Compound; Space group; System; Theory; Result; experiment
Ti2NbTa2C5; R3m; at 4.5 gigapascals; optB88-vdW; electronic DOS in a window of about ±0.2 eV centered on the Fermi energy 0.302 states/eV per atom; -
Ti2PdAu; Pmm2; -; DFT (PBE); "electronic DOS in a window of about ±0.2 eV centered on the Fermi energy 1.124 states/eV per atom; average electron speed at the Fermi level 2.665 10⁵ m/s"; -
AgV2Sb3; P-4m2; -; DFT (PBEsol); "electronic DOS in a window of about ±0.2 eV centered on the Fermi energy 0.568 states/eV per atom; spin polarization near E_F -5.26 %; G_H 59.20 GPa; VRH-averaged elastic modulus E 150.5 GPa; elastic stiffness coefficient c11 170.9 GPa; elastic stiffness coefficient c12 100.8 GPa"; -
gamma TiAl; -; -; DFT (PBEsol); "electronic DOS in a window of about ±0.2 eV centered on the Fermi energy 0.900 states/eV per atom; average electron speed at the Fermi level 3.764 10⁵ m/s; G_H 68.59 GPa; VRH-averaged elastic modulus E 172.4 GPa; elastic stiffness coefficient c11 199.0 GPa; elastic stiffness coefficient c12 68.40 GPa"; "TiAl (L1_0, P4/mmm): Young's modulus 173 GPa (298 K); TiAl (γ, P4/mmm): shear modulus 70.1 GPa"
SrCu2O3; Cmmm; -; RPBE; electronic DOS in a window of about ±0.2 eV centered on the Fermi energy 0.336 states/eV per atom; -
Ti2ZrC3; P-3m1; -; DFT (PBE); electronic DOS in a window of about ±0.2 eV centered on the Fermi energy 0.153 states/eV per atom; -
Re3S4Se2; -; freestanding sheet; DFT (PBE); electronic DOS in a window of about ±0.2 eV centered on the Fermi energy 0.409 states/eV per atom; -
Co2Ni2Cu; R-3m; -1.5% biaxial strain in the (0001) plane; DFT (PBEsol); "electronic DOS in a window of about ±0.2 eV centered on the Fermi energy 1.055 states/eV per atom; spin polarization near E_F -68.51 %; largest on-site spin moment 1.591 μ_B; strain energy E_s 7.301 meV/atom; ⟨σ_∥⟩ (tension positive) -7.925 GPa"; -